{"formula": "ordered AlP0.5As0.5", "sg": "I-42d, no. 122", "case": "(110) surface plane, d_slab = 3.9 Å", "xc": "DFT (r2SCAN)", "conduction band minimum below the vacuum level [eV]": 3.62}